Simulation summary

Crystal, Symmetry, Case, Method, Energy of formation [eV per atom]
Al2HfSe5, P21/m, -, r²SCAN+rVV10, -1.2
Cu4Ti3O8, P2/m, -, r2SCAN, -2.1
MoN5Ta2, "C2, no. 5", -, r2SCAN, -0.9
CoN9Nb8, "P-6m2, no. 187", -, PBEsol, -1.2
SrTeF6, P4/nmm, -, r2SCAN, -2.9
GeSb2Se5, "P21/c, no. 14", spin polarization neglected, r²SCAN+rVV10, -0.3
Co2PtSc, "R-3m, no. 166", -, r2SCAN, -0.5
Co4HfSi2Zr, "P21/m, no. 11", spin polarization neglected, r2SCAN, -0.5
Ge2NiTi2, "P21/m, no. 11", -, r2SCAN, -0.6
Bi4Pr3Pt3, "I-43d, no. 220", spin polarization neglected, r2SCAN, -1.0
GeHf2O6, "P321, no. 150", -, r²SCAN+U, -3.2
PtSe2Sr, "Immm, no. 71", -, r2SCAN, -1.2
As4LaNaOsRu3, "P2, no. 3", -, r2SCAN, -0.6
FeHf2Mn3, "R-3m, no. 166", -, r2SCAN, -0.1
Cu3SiTe, "P1, no. 1", -, r²SCAN+rVV10, -0.1
O7RuY2, "C2/m, no. 12", -, r²SCAN+rVV10, -2.3
Lu2ScCr6N9, R-3, -, HSE06, -1.1
Ta3B, P42/n, -, r2SCAN, -0.4
CuCrF8, P-1, -, r²SCAN+U+rVV10, -2.0
LaN2OTa perovskite, "Imma, no. 74", -, r²SCAN+rVV10, -2.3
O6Ru2Si, "P21, no. 4", -, r2SCAN, -1.8
Tc2FeAl, P4/mmm, -, r2SCAN, -0.2
MnNa2O15P5, "P21/m, no. 11", -, r²SCAN+U, -2.4
O4Zn5, "I-4, no. 82", -, r²SCAN+rVV10, -1.4